Computed values

r2SCAN meta-GGA gives a Si dangling bond with three Si back-bonds in the near-interface region of Si(001) covered by Al₂O₃ (0.6 Å into the Si from interface 2, the lower (001) face of Si against Al2O3) (remark: one site in one model; the same calculation in HSE06 failed its lab check) an effective U for charge state 0 of 0.74 eV.
HSE06-D3(BJ)//r2SCAN+rVV10 gives the etch step (*Si)SiF3 + HF(g) → *SiH + SiF4(g) (HF breaking the last Si-Si back bond; once the site has reacted with 2 HF) on H-terminated Si₀.₅Ge₀.₅(100)-(2×1) with one H per dimer atom (at the Si that starts bonded to F at 1.58, F at 1.59, F at 1.59 and Si at 2.33 Å, whose 2.33 Å bond breaks, 1.22 nm² cell) (remark: not checked against measurements; one random arrangement of the alloy) an adsorption energy of the pre-reaction complex (negative if exothermic) of -0.23 eV.
r2SCAN meta-GGA predicts that a free-standing 1.16 nm thick (100) film of Ir [Fm-3m, cubic] (6 atomic layers, with 6.7 O atoms/nm² adsorbed in an ordered layer on the top face, 300 K, current along [001]) (remark: not checked against measurements) has a ballistic-limit G/W (chemical potential shift Δμ = -0.2 eV) of 19.9 G₀/nm, a ballistic-limit G/W (chemical potential shift Δμ = -0.1 eV) of 19.3 G₀/nm, a ballistic-limit G/W (chemical potential shift Δμ = +0.1 eV) of 20.5 G₀/nm and a ballistic-limit G/W (chemical potential shift Δμ = +0.2 eV) of 20.2 G₀/nm.
r2SCAN + transition-state theory with r2SCAN vibrations predicts that AlCu [C2/m, monoclinic] (0.2 at.% excess Al, cell with β = 125°) (remark: this method missed its lab check on diffusion in compounds; leaves out a mechanism that could be faster; a lower path may exist) has a diffusion activation energy Q of Cu along [010] for net transport, not tracer diffusion, at 300 °C of 1.63 eV, a log10 of the mass-transport (non-tracer) diffusion coefficient of Cu along the b axis in cm²/s at 100 °C of -24.7, a log10 of the mass-transport (non-tracer) diffusion coefficient of Cu along the b axis in cm²/s at 300 °C of -17.0, a log10 of the mass-transport (non-tracer) diffusion coefficient of Cu along the b axis in cm²/s at 400 °C of -14.9, a pre-exponential D_0 for net mass transport of Cu along [010], non-tracer of 0.002 cm²/s and an activation volume of the non-tracer, net-transport diffusivity of Cu in the [010] direction of 0.61 atomic volumes.
r2SCAN+rVV10 predicts that an isolated ZnO(11-20) slab of 10 cation planes built from the P6_3mc wurtzite phase (with 1 × (O added as a peroxide) on each face per 29 Å² cell) (remark: not checked against measurements) has an out-of-plane distance between metal-ion layers 1 and 2, numbered from each free surface and averaged over the two of 1.582 Å, an out-of-plane distance between metal-ion layers 2 and 3, numbered from each free surface and averaged over the two of 1.639 Å, an out-of-plane distance between metal-ion layers 3 and 4, numbered from each free surface and averaged over the two of 1.598 Å, an out-of-plane distance between metal-ion layers 4 and 5, numbered from each free surface and averaged over the two of 1.624 Å and an out-of-plane distance between metal-ion layers 5 and 6, numbered from each free surface and averaged over the two of 1.604 Å.
PBE0-D3(BJ)//ωB97X-D3(BJ) predicts that the gas-phase dissociative ionization e⁻ + ZnEt(vinyl) → ZnEt⁺ + C2H3 + 2 e⁻ (remark: not checked against measurements) has a thermodynamic threshold energy at 0 K of 10.25 eV.
r2SCAN+rVV10 gives InP (110) surface, bare before adsorption, with 1.4 × 10¹⁴ F atoms/cm² adsorbed (1.47 nm² cell) (remark: from a provisional projection) a mean ICOHP of the intact P–In back bonds before modification, for surface P bonded to 1 F of the added atoms of -4.80 eV and a mean ICOHP of remaining phosphorus–indium back bonds after the modification at surface P attached to 1 added F of -4.22 eV.
transition-state theory on optB88-vdW//r2SCAN+rVV10 predicts that the reaction [CH2O]* + HfCl4 → Cl* + [CH2O]HfCl3* at a full inhibitor layer of trimethoxy(propyl)silane (bound by Si(nPr)(OMe)3 → SiC5H13O2* + CH2O* + ½ H2; 2.0 per nm²) on Mo (110), bare (1.54 nm² cell, gas at 10 Pa) (remark: not checked against measurements; the product can fall back, so it assumes a further step that takes 1 s; with estimated vibrations) has a log10(net TOF / s⁻¹) at 150 °C, without competing reactions of -4.9, a log10(net TOF / s⁻¹) at 250 °C, without competing reactions of -6.2 and a log10(net TOF / s⁻¹) at 350 °C, without competing reactions of -7.3.